## (10-10)-oriented Ra2SrPo3 surface (space group P-3m1), t_film = 4.4 Å
HISS results
E_vac − E_VBM: 4.8 eV

## InGaSe3 (space group Cmc21), two-dimensional structure, number of layers: 2
r2SCAN+D3(BJ) results
E_vac − E_VBM: 6.5 eV

## (001)-oriented InAlSe2 surface (space group C2/c), t_film = 12.3 Å
DFT-PBEsol results
E_vac − E_VBM: 4.7 eV

## BiSeBr, neutral bismuth-site vacancy in a sheet, 36-atom supercell
DFT (r2SCAN) results
remark: doubtful
E_vac − E_VBM: 6.9 eV

## YbMgGe (space group Pnma), (100) surface, 3.6 Å film
HISS results
remark: doubtful: this k-mesh is coarse for a metal
E_vac − E_VBM: 2.9 eV

## SnSe, (110) film, about 8 Å thick
DFT-PBEsol results
E_vac − E_VBM: 4.6 eV

## InSbTe3 (space group Pnma), sheet, 2 layers
HISS results
E_vac − E_VBM: 5.5 eV

## (11-20)-oriented Mn2SnF6 surface (space group P-31m), t_film = 11.1 Å
DFT (r2SCAN) results
E_vac − E_VBM: 5.3 eV

## Ge2PtS2Te2 (space group C2/m), sheet, 1 layer
r2SCAN+D3(BJ) results
E_vac − E_VBM: 6.1 eV

## (100)-oriented ScAlO3 perovskite surface, t_film = 5.2 Å
hybrid DFT (HSE06) results
E_vac − E_VBM: 6.9 eV

## PtBiS (space group P213), (001) surface, 6.3 Å film
MS-B86bl results
E_vac − E_VBM: 4.5 eV

## Li3LaAs2, (10-10) film, about 11 Å thick
DFT-PBEsol results
E_vac − E_VBM: 3.9 eV